[DD-r2SCAN] 4H-SiC, carbon vacancy defect paired with a hydrogen interstitial defect, hexagonal C site, spin moment 1 μB in charge state +2 and 0 μB in charge state +1, metastable in charge state +1 (remark: one charge is never the lowest (negative U)): trap level E_t − E_v (+2/+1) = 1.01 eV, trap depth E_c − E_t (+2/+1) = 2.49 eV